Calculated properties

r²SCAN+rVV10 gives the (011) surface of P4O7S in P-1 a specific surface energy of 0.20 J m⁻².
DFT (r2SCAN) predicts that NiSrO3 in No. 186 has a formation enthalpy of -1.94 eV atom⁻¹.
DFT (PBEsol) predicts that hexagonal GaN has a maximum longitudinal piezoelectric stress coefficient of 0.77 C m⁻², a highest longitudinal piezoelectric charge constant of 2.7 pC/N, a piezoelectric voltage coefficient g_33 along the direction of its maximum of 26.8 mV m/N, a max. piezoelectric shear coefficient d_shear of 4.0 pC/N, a hydrostatic piezoelectric strain constant of 0.2 pC/N and a maximum thickness-mode coupling k_t² for longitudinal bulk acoustic waves of 1.6 %.
DFT (r2SCAN) gives the (101) facet of AuGd in No. 63 a WF of 3.22 eV.
DFT (r2SCAN) gives the (110) facet of L21 AlPd2Sc a specific surface energy of 1.37 J m⁻².
hybrid DFT (HSE06) gives Sc2VO5 in P1 a calculated minimum direct energy gap of 1.48 eV.
phonons at Γ and the response to a field (r²SCAN+U+rVV10) predicts that VCuO4 in No. 74 has an effective polar phonon frequency in energy units of 44 meV.
G₀W₀@r²SCAN, with spin-orbit coupling where it matters, averaged at 300 K, over all directions gives In2BaP2 in No. 194 an avg. m_h* at the G0W0 level of 0.174 mₑ.
the Boltzmann equation for a metal (on r²SCAN's electron-phonon coupling, with PBEsol's spin-orbit correction) predicts that Mo4Ta3Ti2 in No. 164 has an electron mean free path λ at room temperature (r2SCAN, with any SOC correction) of 3.0 nm, a r2SCAN electron-phonon resistivity at room temperature, SOC-corrected where applicable of 32.22 micro-ohm cm, a 300 K resistivity of 8-nm-wide square nanowires from r2SCAN, corrected for spin-orbit interaction where applicable of 37.4 micro-ohm cm, a Drude transport lifetime τ_tr at room temperature of 6.5 fs, a r2SCAN electrical resistivity anisotropy ratio (max/min, including any SOC correction) of 1.16 and a r2SCAN electron-phonon resistivity at room temperature in the lowest-resistivity direction, including any SOC correction of 29.25 micro-ohm cm.
hybrid DFT (HSE06) gives RbNbO8P2 in No. 14 a calculated band-gap energy of 5.13 eV.
hybrid DFT (HSE06) gives V2Mg3O8 in No. 166 a phonon thermal conductivity in the direction of highest conductivity at room temperature from HSE06 Boltzmann transport calculations of 8.38 W m-1 K-1.
r²SCANh gives CuGePS in No. 29 a cell volume per atom of 18.7 Å³/atom.
phonons alone in PBEsol, at 300 K gives Ti3SiO in Cmcm a 300 K mean free path of conduction electrons of 5.4 nm.
r²SCAN+rVV10 predicts that the (001) surface of HgSn2Bi2 in I4/mmm has a WF of 3.90 eV.
DFT (r2SCAN) gives BaCaPb in Pnma a cell volume per atom of 38.9 Å³/atom.
r²SCAN+rVV10 gives VNiTe2 in No. 164 a calculated band-gap energy of 0.00 eV.
strained cells' stresses (r²SCAN+rVV10) gives PbS2 in No. 164 a P-wave modulus M as provided to AMSET of 54 GPa.
r²SCAN, with independent particles predicts that GaCo4Mn2Ge in No. 166 has an extinction coefficient κ of the film at a wavelength of 248 nm of 2.00 and a film refractive index at 248 nm of 1.90.
r²SCAN+U+rVV10 gives Mn4BaCl12 in No. 204 a cell volume per atom of 24.0 Å³/atom.
phonons at Γ and the response to a field (r²SCAN) predicts that Bi3W2SbO12 in P1 has an ε_s (AMSET input) of 52.1 and an effective polar phonon frequency in energy units of 45 meV.
Boltzmann equation in r²SCAN, with P's mass set to 74.9 gives AlSiP in R3m (temperature: 300, mass of: P, mass: 74.9) an average lattice thermal conductivity at room temperature (BTE, r2SCAN) with the atomic mass of one element changed of 67.01 W m-1 K-1, a r2SCAN Boltzmann-transport lattice thermal conductivity κ_l along the best-conducting direction at room temperature after mass substitution on one element of 76.80 W m-1 K-1, a smallest principal component of the lattice thermal conductivity tensor at room temperature from the Boltzmann transport equation with r²SCAN and a modified mass for one element of 47.42 W m-1 K-1, a lattice thermal conductivity anisotropy κ_max/κ_min at room temperature with one element's mass changed (BTE, r2SCAN) of 1.62, a κ_lat (avg., isotopically pure, 300 K, r2SCAN-BTE, mass of one element modified) of 67.78 W m-1 K-1 and a mean relative phonon linewidth at room temperature (BTE, r2SCAN, one element's mass changed) of 0.31 %.
r²SCAN+rVV10 gives TaBa3Sb3O in No. 62 a bulk elastic modulus of 25 GPa.
r²SCAN+U gives MnNaAsO4 in No. 62 a r2SCAN+U BTE phonon MFP at 50% thermal conductivity accumulation at room temperature of 18.9 nm and a four-phonon contribution to the total scattering rate of heat-carrying phonons at room temperature (BTE, r2SCAN+U) of 9.6 %.
DFT (r2SCAN) predicts that Y2Ge2O7 in No. 11 has a formation enthalpy of -2.81 eV atom⁻¹.